First-principles data

transition-state theory on rev-vdW-DF2//r2SCAN+rVV10 (no better than guessing on published processes) predicts that the initial uptake of bis(cyclopentadienyl)ruthenium after the inhibitor acetic acid (100 Pa; a layer with a one-molecule gap in each cell wherever it stays) on bare TiN(100) versus amorphous Si3N4 with 4.3 NH2 and 4.3 NH per nm² (precursor at 10 Pa) (remark: this method missed its lab check on sticking probabilities; first steps on ideal surfaces, not a film's selectivity; one patch of a glass that a learned potential made; the slab has a lower form; this approach missed its lab check on selectivity; uptake on TiN(100) is rough) has a log10 of the uptake rate on TiN(100) over that on Si3N4 (150 °C) of 24.2, a log10 of the uptake rate on TiN(100) over that on Si3N4 (250 °C) of 20.0 and a log10 of the uptake rate on TiN(100) over that on Si3N4 (350 °C) of 17.1.